When Sc2Zr11Al3 (I4/mmm) is calculated with r²SCAN, the formation energy from the elements is -0.2 eV atom⁻¹.
When RbMnF6 (Fm-3m) is calculated with r²SCAN+U, the formation energy from the elements is -2.3 eV atom⁻¹.
We ran r²SCAN on CaRhSi3 (Cmmm) and found that its formation energy from the elements is -0.6 eV atom⁻¹.
We ran r²SCAN+rVV10 on beryllium fluoride (P41212) and found that its formation energy from the elements is -3.5 eV atom⁻¹. Experiment gives BeF2 (phase not stated) a formation enthalpy of -1027 kJ/mol (298 K).
When tin triphosphide (R-3m) is calculated with optB86b-vdW, the formation energy from the elements is -0.1 eV atom⁻¹.
We ran r²SCAN+rVV10 on SiO2 (I4/mcm) and found that its formation energy from the elements is -2.6 eV atom⁻¹. As measured, SiO2 (alpha quartz, P3121) has a formation enthalpy of -910.94 kJ/mol.
We ran PBE on Rb4ZrS4 (P-421c) and found that its formation energy from the elements is -1.4 eV atom⁻¹.
When Rb2MnBr5 (P4/mmm) is calculated with r²SCAN+rVV10, the formation energy from the elements is -1.5 eV atom⁻¹.